First-principles data

According to rev-vdW-DF2, rhombohedral Fe2AsI (No. 160) (pressure: 4.5 GPa) has a cell parameter a of 3.593 Å, a cell parameter along the c axis of 19.79 Å, a theoretical density of 7.060 g/cm3, a mean distance to the closest neighbouring atom of 2.369 Å, a smallest first-neighbour distance of arsenic of 2.308 Å and a distance from As to its farthest first-shell neighbor of 2.402 Å.

According to DFT-LDA, rhombohedral Ni2PtGe4 (No. 166) (biaxial ε∥ = -2.4%, (0001) plane) has a volume per atom of 14 A^3/atom.

At the PET-OMat-S (machine-learned potential) level, tetragonal Ga5FeNb (No. 123) shows a volume per atom of 16 A^3/atom.

According to PET-OMat-S (machine-learned potential), tetragonal Cu3Cr (No. 139) (in the CrAl3 lattice) has an arithmetic mean of the Voigt and Reuss shear moduli of 29.73 GPa, a Hill Young's modulus EH of 76.87 GPa and a Poisson's ratio (Hill) of 0.293.

According to OFR2, hexagonal Mo2PtSe2Te4 (No. 187) has a density of states N(E) averaged over approximately EF ± 0.2 eV of 0.373 states/eV per atom.

According to DFT-LDA, orthorhombic arsenic(II) sulfide (No. 36) (pressure: 4.5 GPa) has a density of states N(E) averaged over approximately EF ± 0.4 eV of 0.365 states/eV per atom.

At the r2SCAN meta-GGA level, trigonal Mg2SrAs2O8 (No. 147) shows a formation energy from the elements of -2.3 eV per atom.

At the r²SCAN+SOC level, orthorhombic RhIrV2 (No. 65) shows a density of states N(E) averaged over approximately EF ± 0.2 eV of 0.544 states/eV per atom.

At the PBEsol+U level, cubic PbLi2Dy (No. 225) shows a density of states N(E) averaged over approximately EF ± 0.2 eV of 1.411 states/eV per atom, an average electron speed at the Fermi level of 0.498 10⁵ m/s, a spin polarisation near the Fermi level of -89.43 % and a largest atomic spin magnetic moment of 4.041 μ_B.

At the B3LYP level, monoclinic C6H8Cl2N2Ni (No. 13) (pressure: 6 GPa) shows a calculated band gap of 3.6 eV.

According to SevenNet-0 (machine-learned potential), Ba2C2Cl (C2/c) has a volume per atom of 28 A^3/atom.

At the HSE06 hybrid DFT level, tetragonal AuPd2Pt (No. 123) (biaxial ε∥ = +3%, (001) plane) shows a calculated band gap of 0.0 eV.

At the DFT (PBEsol) level, rhombohedral HgNa2Cs2Sb2 (No. 166) (remark: without LO-TO splitting) shows an ω_max(Γ) of 195 cm-1.

At the r2SCAN meta-GGA level, orthorhombic Cd2SbPO6 (No. 63) (in the Mg2SbPO6 lattice) shows a calculated band gap of 3.4 eV.

According to MACE-MPA-0 (machine-learned potential), cubic Ni5Nb (No. 216) (pressure: 1.5 GPa) has a volume per atom of 12 A^3/atom.

At the PET-OMat-S (machine-learned potential) level, Nb3CrC2N2 (P3m1) shows a formation energy from the elements of -0.6 eV per atom.

At the DFT (PBEsol) level, ScAgLiAl (F-43m) shows a formation energy from the elements of -0.4 eV per atom.

At the PET-OMat-S (machine-learned potential) level, cubic germanium ditelluride (No. 205) (in the PbTe2 lattice) shows a K0 of 12 GPa.

According to BEEF-vdW, tetragonal CuTlSe (No. 129) has a calculated minimum vertical band gap of 0.704 eV.

According to rMS-RPBEl, orthorhombic NiSi2P3 (No. 44) ([001] axis strained uniaxially by -1.5%) has a density of states N(E) averaged over approximately EF ± 0.2 eV of 0.240 states/eV per atom.

At the WC level, VNiPd (Pmmn) (on the lattice of NbNiPd) shows a density of states N(E) averaged over approximately EF ± 0.4 eV of 1.048 states/eV per atom.

At the PBE0 level, In3Al2Sb3As2 (Cm) (at 0.5 GPa) shows a calculated band gap of 1.4 eV.

According to PBEsol+DMFT, cubic Ru3As (No. 223) (in the Fe3As lattice) has a largest lasting magnetic moment of any d shell in the paramagnetic regime of 0.147 μ_B, a max. instantaneous d moment of 1.518 μ_B and a quasiparticle mass renormalisation of 1.200.

At the DFT (PBEsol) level, cubic Ag4SbBi (No. 216) shows a density of states N(E) averaged over approximately EF ± 0.2 eV of 0.335 states/eV per atom.